Simulation summary

Compound	Space group	System	Functional	Strain energy per atom [meV per atom]	avg. in-plane stress (+ = tension) [GPa]
MnCoNi6	P4/mmm	+1.6% biaxial strain in the (001) plane, other dimensions held	SevenNet-0 (machine-learned potential)	6.677	5.856